DFT results

[PBEsol on r2SCAN+rVV10 geometries] perovskite polymorph of SrTiO3, (111) epilayer with -1% biaxial strain, sp. gr. C2/c, pseudocubic a ≤ b ≤ c (remark: not checked against measurements; its symmetry isn't settled): mean Born effective charge of Sr along a = 2.53 e, mean Born effective charge of Sr along b = 2.53 e, mean Born effective charge of Sr along c = 2.56 e, mean Born effective charge of Ti along a = 7.28 e, mean Born effective charge of Ti along b = 7.28 e, mean Born effective charge of Ti along c = 7.28 e
[HSE06 on r2SCAN geometries] a-In–Ga–Zn–O with cation ratio In:Ga:Zn = 1:4:1, In atom (neighbours O at 2.05, 2.05, 2.16, 2.19, 2.20 and 2.56 Å; nearest metal Ga at 3.02 Å; 4.53 Å from the defect) at an O vacancy (charge +1; the missing O was bonded to 2 Ga; nearest metals Ga at 1.9 Å, Ga at 2.4 Å, Zn at 2.7 Å, Ga at 2.9 Å and Zn at 3.0 Å) (remark: a learned potential made the glass; this form is never the stable one in HSE06): net s spin on the atom (in its PAW sphere) = 0.004 electrons, net p spin on the atom (in its PAW sphere) = 0.000 electrons, net d spin on the atom (in its PAW sphere) = 0.001 electrons
[r2SCAN+rVV10//rev-vdW-DF2] dissociation of adsorbed SiHCH2CHCH2 into adsorbed SiCH2CHCH2 and H on the Co/Si-terminated CoSi2(110) surface (remark: the same calculation in rev-vdW-DF2 missed its lab check; the surface itself rearranges; the saddle has no imaginary mode on a rigid slab): activation barrier from the adsorbed reactant = 0.70 eV
[RPBE] AuCu3-type YSn3 (Pm-3m) (remark: not checked against measurements): ballistic conductance per area (across the (001) plane) = 0.797 ×10¹⁵ S/m², ballistic conductance per area (across the (110) plane) = 0.769 ×10¹⁵ S/m², ballistic conductance per area (across the (111) plane) = 0.766 ×10¹⁵ S/m², ballistic conductance per area (mean over all planes) = 0.781 ×10¹⁵ S/m²
[unimolecular rate theory on r2SCAN-D4//PBE0-D3(BJ)] gaseous MoOCl, 10 Pa in 100 Pa N2 (remark: the same calculation in ωB97M-V missed its lab check on main-group rates): log10 of an upper bound on the total one-step unimolecular decomposition rate in s⁻¹ (100 °C) = -54.4, log10 of an upper bound on the total one-step unimolecular decomposition rate in s⁻¹ (200 °C) = -40.9, log10 of an upper bound on the total one-step unimolecular decomposition rate in s⁻¹ (300 °C) = -32.1, log10 of an upper bound on the total one-step unimolecular decomposition rate in s⁻¹ (400 °C) = -26.0
[HSE06 on r2SCAN geometries] low-density a-InGaZnO4 model with ρ = 4.75 g·cm⁻³, O atom (bonded to 2 In and 2 Zn; 3.76 Å from the defect) at interstitial H (charge +1; as a hydroxyl; nearest metals In at 2.6 Å, In at 2.6 Å, Ga at 2.8 Å, Zn at 3.4 Å and In at 3.5 Å) (remark: such values missed their lab check; a learned potential made the glass): quadrupole coupling C_Q of ¹⁷O = 2.62 MHz
[PBEsol on r2SCAN geometries] hexagonal tantalum nitride (TaN) (P-6m2), Co diffusing by the vacancy mechanism, on the Ta sublattice, in a pair with one Ta vacancy (remark: the same calculation in r2SCAN missed its lab check): activation energy of diffusion at a fixed vacancy concentration = 2.60 eV
[LDA on r2SCAN+rVV10 geometries] short-circuited metal-ferroelectric-metal capacitor with (001)-oriented Pca21 HfO2 and RhAl(110) electrodes, 8 cation layers thick, CsCl-type RhAl strained to match the film, abrupt interfaces, single domain, polarization referenced to cubic fluorite (remark: the same calculation in r2SCAN+rVV10 missed its lab check; includes any change in the interface's bonding): change in the electron barrier on polarization switching (pointing away from the electrode minus toward it) = -0.34 eV
[RPBE//rev-vdW-DF2] *WOI3 → *WOI2 + *I on t-WSi2(112) (tetragonal phase, Si-terminated) (remark: this method puts whole depositions too far uphill; the surface itself rearranges): reaction energy (each species adsorbed separately) = -0.88 eV
[r2SCAN] a-In–Ga–Zn–O with cation ratio In:Ga:Zn = 4:1:1, In atom (bonded to 6 O; to 5 O without the defect; 3.49 Å from the defect) at interstitial H (charge -1; as a hydroxyl; nearest metals Zn at 2.3 Å, In at 2.5 Å, In at 2.6 Å, In at 2.6 Å and In at 2.8 Å) (remark: not checked against measurements; a learned potential made the glass; it may ionize in a larger cell; metals trap two of the electrons, and in HSE06 such forms are almost never as stable as charge +1; without the cell's charged background, about 0.2 eV higher per unit of positive charge; with the core hole its sign may differ): initial-state In 1s binding-energy shift (relative to its element's mean in the defect-free film) = 0.12 eV, initial-state In 1s binding-energy shift (relative to the same atom without the defect) = -0.08 eV
[PBEsol ΔSCF on r2SCAN+rVV10 geometries] α-cristobalite-type SiO2(101) with 4.9 CH3/nm² attached to surface silicon atoms, O atom (bonded to C and Si of the surface) of reacted atomic O (turned into CH3O (with CH3 from the slab, on Si)), coverage = 0.61/nm2 (remark: not checked against measurements; other products may be lower): core-level O 1s binding-energy shift (relative to O bonded to 2 H in gaseous H2O) = -2.56 eV
[r2SCAN] IrSi (Pnma), N trapped at a vacancy of Ir, N next to 3 Si and 1 Ir (remark: not checked against measurements): binding energy of interstitial N to the vacancy (positive if they attract, without zero-point energy) = 1.69 eV, binding energy of interstitial N to the vacancy (positive if they attract, with zero-point energy) = 1.70 eV
[r2SCAN] hcp Ru(0001) / 4 atomic planes of fcc Al(111) / hcp Ru(0001) junction, bottom-up layer order, up to 2.8% applied strain, close-packed rows parallel (remark: this method missed its lab check; an idealized interface): work of adhesion (between the Al and the upper Ru) = 4.83 J/m²
[r2SCAN+rVV10] Sn(iPr)(NMe2)3 adsorbed on bare Cu(111), coverage 0.67 per nm², reacted: split into SnC7H19N2 (on Cu) and C2H6N (on Cu), 1 Sn-N bond opened (remark: this method missed its lab check; other products may be lower): reactive adsorption energy from the gas (negative if exothermic) = -2.87 eV
[ωB97X-D3(BJ)] gas-phase protolysis Rh(acac)(cod) + N2H4 → Rh(NH2NH)(cod) + Hacac, Hacac: acetylacetone (enol), acac: acetylacetonate, cod: 1,5-cyclooctadiene: reaction entropy at 298 K and 1 bar = 25.6 J/(mol K), zero-point contribution to the reaction enthalpy = -2.3 kJ/mol
[HSE06] P21/c monoclinic phase of ZrO2 with Tm dopants at 18.8% of cation sites and charge-neutralizing O vacancies at 4.69% of sites, zero stress, one Zr26Tm6O61 special quasirandom structure (SQS) (remark: the monoclinic phase is strongly distorted): mean static permittivity (at fixed strain) = 19.5, lowest principal static permittivity (at fixed strain) = 17.4, middle principal static permittivity (at fixed strain) = 20.0, highest principal static permittivity (at fixed strain) = 21.2
[ωB97M-V//r2SCAN+rVV10] OH/H-terminated Si(100)-(2×1), one OH and one H per dimer, with the OH groups all on one side of the row, etch step (*Si)2(*SiH)Si(OH) + HF(g) + HF(g) → (*Si)2(*SiH)SiF + HF(g) + H2O(g) (HF replacing OH, with a second HF as the proton's relay), cell area 1.18 nm² (remark: r2SCAN+rVV10 missed its lab check on barriers; a barrierless path may exist; a higher saddle may lie on the way; the saddle covers only a later part of the step): activation barrier (from the adsorbed state) = 0.42 eV, transition-state energy (relative to the separated reactants) = -0.60 eV, overall barrier (largest rise from any state to a later one, desorption included) = 0.85 eV
[PBEsol ΔSCF on r2SCAN+rVV10 geometries] bare monoclinic HfO2(-111), surface Hf atom (bonded to 5 O, and to F of the adsorbate; 1.2 Å below the adsorbate-free surface's top heavy atom) beside reacted WF6 (split into F5W (on Hf and O) and F (on Hf)), coverage 0.76 per nm² (remark: its lab check passed, but had no case like this; other products may be lower; less sure for a transition metal in a compound): core-level Hf 4f7/2 binding-energy shift (relative to the substrate's own line) = 0.42 eV
[LAK with a full core hole on r2SCAN geometries] a-In–Ga–Zn–O with cation ratio In:Ga:Zn = 1:1:2, O atom (neighbours Ga at 1.89 Å (which has 4 O), Zn at 1.98 Å (4 O), In at 2.03 Å (4 O)), defect-free, melt-quenched sample 4, broadened by 1 eV, energy scale aligned to the experimental peak of ZnO (remark: not checked against measurements; a learned potential made the glass): peak cross-section of the O K-edge absorption (1st of 2 peaks) = 1.15 Mb, peak cross-section of the O K-edge absorption (2nd of 2 peaks) = 0.46 Mb
[LAK with a full core hole on r2SCAN geometries] a-In–Ga–Zn–O with cation ratio In:Ga:Zn = 5:1:6, O atom (of a hydroxyl; neighbours In at 2.10 Å (which has 4 O), In at 2.26 Å (6 O); H at 0.979 Å; 0.98 Å from the defect) at interstitial H (charge +1; as a hydroxyl; nearest metals Zn at 2.5 Å, Zn at 2.6 Å, In at 2.6 Å, In at 2.6 Å and In at 2.8 Å), convolved with a 1 eV broadening function, energies calibrated on the observed peak of ZnO (remark: not checked against measurements; a learned potential made the glass): peak cross-section of the O K-edge absorption (1st of 2 peaks) = 1.31 Mb, peak cross-section of the O K-edge absorption (2nd of 2 peaks) = 0.43 Mb
[HSE06 (partly with r2SCAN force constants) + T-matrix and Boltzmann transport] zinc blende GeSi, W interstitial (W_i), ordered structure, neutral charge state, defect concentration 1×10²⁰ cm⁻³ (remark: the same calculation in r2SCAN missed its lab check; from a small supercell, whose images affect the defect strongly; the real, disordered material conducts heat much less well): lattice thermal conductivity at 200 K = 46.5 W/(m K), lattice thermal conductivity at 400 K = 28.4 W/(m K), lattice thermal conductivity at 600 K = 22.1 W/(m K)
[r2SCAN+rVV10] α-PbO2-type TiO2 co-doped with 1 La on Ti sites and 1 Cl on O sites in 8 formula units, relaxed to zero stress, lowest-energy configuration sampled, SG P1 (remark: not checked against measurements; the α-PbO2-type cell is partly reconstructed; the α-PbO2-type cell's phonons weren't tested): mean bond length of La = 2.435 Å, effective coordination number of La = 6.4, mean bond length of Ti = 1.918 Å, effective coordination number of Ti = 4.9
[ωB97M-V//ωB97X-D3(BJ)] the gas-phase dissociative ionization e⁻ + BH3(NHMe2) → BH2(NHMe2) + H⁺ + 2 e⁻ (remark: not checked against measurements): thermochemical threshold energy at 0 K = 17.82 eV
[harmonic transition-state theory on r2SCAN+rVV10//rev-vdW-DF2] elementary step PF* → F* + P* on the Ni-terminated (100) surface of δ-phase Ni2Si in the b < a < c axis setting (remark: the same calculation in rev-vdW-DF2 missed its lab check on barriers; the surface itself rearranges): log10 of the backward rate constant in s⁻¹ (300 °C, per site at unit coverages) = 1.7